Task: estimate the HSE06 result for ordered Hf$_{1.5}$Zr$_{0.5}$Mo$_{3}$Cr in R3m, No. 160.
Answer: volume 17.0 Å³ per atom

Q: What does r2SCAN give for tetragonal rutile vanadium(IV) oxide (uniaxial [110] strain of +2%)?
A: The density of states within about 0.2 eV of the Fermi energy is 0.461 states/eV per atom, the spin polarization near E$_{F}$ is 100 %, the maximum atom-resolved spin moment is 0.991 Bohr magnetons, the strain energy E$_{s}$ is 5.460 meV/atom and the longitudinal stress in uniaxial tension (+) or compression (−) is 8.734 GPa.

Task: estimate the PBEsol result for AlO$_{3}$Sc in P2$_{1}$/m, No. 11.
Answer: Debye temperature from elastic constants 686.4 K

Q: What does LDA give for CoInSc$_{2}$ in Cmmm, No. 65?
A: The net magnetization is 0.10 μB/atom.